rev-vdW-DF2//r2SCAN+rVV10 gives amorphous HfO2 with 0.8 oxygen atoms per nm² of its clean surface exchanged for fluorine at 2 F per O (in-plane supercell area: 1.20 nm2) (remark: one patch of a glass that a learned potential made) a ΔV_vac relative to the unmodified surface, referenced to the bulk-like potential in the slab interior of 0.28 eV.

r2SCAN+rVV10 predicts that H adsorbed on clean Si(100)-p(2×2) with tilted dimers, 13.5 atoms/nm² (in-plane supercell area: 1.18 nm2) (remark: a rebuilt layer, which a real surface needn't reach; this method missed its lab check on level shifts) has a ΔV_vac relative to the unmodified surface, referenced to the bulk-like potential in the slab interior of -0.36 eV.

rev-vdW-DF2//r2SCAN+rVV10 predicts that a rearranged form of fluorinated rutile TiO2(110), with terminal F and bridging F, after replacing 1.7 O per nm² by 2 F each (in-plane supercell area: 1.15 nm2) (remark: a rebuilt layer, which a real surface needn't reach; sensitive to the slab's thickness) has a ΔV_vac relative to the unmodified surface, referenced to the bulk-like potential in the slab interior of -0.01 eV.

r2SCAN+rVV10 gives the (101) face of low cristobalite (SiO2), initially with 4.9 surface F atoms/nm², following HF uptake of 3.7 molecules/nm² (in-plane supercell area: 1.63 nm2) (remark: a rebuilt layer, which a real surface needn't reach) a ΔV_vac relative to the unmodified surface, referenced to the bulk-like potential in the slab interior of 0.18 eV.